Computed values

Q: What does r²SCAN on r²SCAN+rVV10 geometries give for a surface Rh atom (bonded to 9 Rh, and to O of the adsorbate; level with the adsorbate-free surface's top heavy atom; one of 3 alike) beside intact adsorbed OH on clean Rh(111) surface (areal coverage of 1.01 per square nanometer)?
A: The Bader effective charge of rhodium in the ground state is 0.12 e and the q_Bader(Rh) with the core hole (hole charge included) is 0.00 e.

Task: estimate the r²SCAN+rVV10 result for an isolated Rh atom on suspended single-layer h-BN containing a V_B, strained 4% biaxially in tension (as adsorbed).
Answer: Bader charge on the Rh atom 0.89 e, atomic moment of rhodium by Hirshfeld analysis 0.00 μB, total spin magnetic moment 0 μB and d_min(Rh–N) 1.91 Å